First-principles data

r²SCAN+rVV10 run on MgCl₂·2H₂O [C2/m] finished: K/G = 2.09, compressional wave velocity = 4.78 km/s, transverse sound velocity = 2.59 km/s, average sound velocity = 2.89 km/s, Debye temperature = 374 K, minimum lattice thermal conductivity = 1.0 W m⁻¹ K⁻¹